SiO2(101) (α-cristobalite, 4.9 single silanols/nm²), reaction O-Sn(tBu)(NMe2)2* + H2O → O-Sn(tBu)(NMe2)(OH)* + HNMe2 (co-reactant's ligand exchange; following O-H* + Sn(tBu)(NMe2)3 → O-Sn(tBu)(NMe2)2* + HNMe2; the grafted Sn is bonded to one O of the surface), computational cell spanning 1.63 nm^2 | RPBE//r2SCAN+rVV10 (remark: not checked against measurements) | adsorption energy prior to reaction (negative values indicate binding): -0.28 eV | reaction energy with reactants and products at infinite separation: -0.57 eV | final-state energy with the by-product desorbed, referenced to the isolated reactants (best site found): -0.78 eV | relative energy of the adsorbed product state before desorption (separated reactants = 0): -0.22 eV | desorption energy E_des of the gaseous product: -0.35 eV